TlNdS$_2$ (space group #166), point defect H$_\text{i}$, at the chemical potential limit most favorable to the defect by r2SCAN+rVV10 with HSE06 band edges → midgap formation energy 1.49 eV
Sc$_3$IrGa$_3$Ge$_2$(11$\bar{2}$0) slab (space group #189), terminated by 2 Ga, with IrGe$_2$ beneath by r2SCAN → work function Φ 4.54 eV
Cu$_2$CdGeTe$_2$Se$_2$ (space group #5), point defect V$_\text{Cd}$ by r2SCAN+rVV10 with HSE06 band edges → acceptor ionization energy (0/-1) 0.04 eV, transition level ε(0/-1) measured down from the CBM 0.75 eV, transition level ε(-1/-2) measured from the VBM 0.15 eV, transition level ε(-1/-2) measured down from the CBM 0.64 eV
Ca$_3$Mn$_2$O$_6$(001) slab (space group #139), O-terminated, with Ca beneath, from the bulk band edges by r2SCAN+U → E$_{vac}$ − E$_{CBM}$ 3.24 eV
NaTa$_3$O$_8$ (space group #72), point defect V$_\text{O}$, Wyckoff site 16k, x = 0.19, y = 0.36, z = 0.3, growth conditions minimizing the defect formation energy by r2SCAN with HSE06 band edges (remark: further charges may be stable) → midgap formation energy -2.12 eV
pyrochlore Lu$_2$Sn$_2$O$_7$ by r2SCAN → closest Sn–O contact distance 2.04 Å, closest Lu–O contact distance 2.23 Å
Ca$_2$P$_2$S$_6$(100) slab (space group #14), S-terminated, with S and Ca beneath by r2SCAN → specific surface energy 0.28 J/m2
InGaZnO$_4$ (space group #10), H$_\text{i}$-W$_\text{In}$ complex, alloy with ordered site occupancy by HSE06 → pairing energy for (W$_\text{In}$-H$_\text{i}$)$^{+3}$ from W$_\text{In}^{+2}$ + H$_\text{i}^{+1}$ (energy released on pairing) -0.36 eV, pairing energy for (W$_\text{In}$-H$_\text{i}$)$^{+2}$ from W$_\text{In}^{+1}$ + H$_\text{i}^{+1}$ (energy released on pairing) -0.19 eV
ferroelectric orthorhombic ZrO$_2$, point defect Mg$_\text{i}$ by r2SCAN with HSE06 band edges (remark: further charges may be stable) → ZPL (h⁺ capture at q = +1) 4.56 eV, Franck–Condon relaxation energy on hole trapping by the +1 charge state 1.09 eV, mean phonon energy of the q → q + 1 hole-capture transition with q = +1 58 meV, lower-bound estimate of the Huang–Rhys parameter S for hole trapping in charge state +1 18.8, classical energy barrier for hole capture by multiphonon emission at charge +1 2.76 eV, luminescence peak if a centre of charge +1 captures a hole radiatively 3.47 eV
Zr3O (space group R32), (11-26) surface, ending in half a plane of O over 3 Zr by r2SCAN → work function Φ 3.67 eV
Sr$_3$B$_2$S$_6$ (space group #15), electron self-trapping by r2SCAN → trapping energy 0.20 eV, trap level below the conduction band edge 0.98 eV, strain energy of the distorted lattice 0.78 eV, activation energy for hopping 0.07 eV
4H(b)-TaSe$_2$ by r2SCAN+rVV10 → closest Ta–Se contact distance 2.59 Å
LaNiCuSi$_2$(001) slab (space group #129), terminated by half a plane of La, with Ni beneath by r2SCAN → work function Φ 1.75 eV
Sr$_2$CoF$_6$(100) slab (space group #14), F-terminated, with Sr, F and F beneath by r2SCAN+U → tensile surface stress τ averaged over in-plane directions 0.2 N/m
Tl$_2$HfSe$_3$ (space group #11), point defect Pb$_\text{Tl}$, crystallographic site 2e, x/a = 0.75, y/b = 0.25, z/c = 0.5 by r2SCAN+rVV10 with HSE06 band edges → transition level ε(+1/0) measured from the VBM 1.01 eV, donor ionization energy (+1/0) 0.01 eV
MgCdZn$_2$Se$_4$(102) slab (space group #121), MgCdZn$_2$Se$_4$-terminated, with MgCdZn$_2$Se$_4$ beneath, from the bulk band edges by r2SCAN+rVV10 → E$_{vac}$ − E$_{CBM}$ 4.16 eV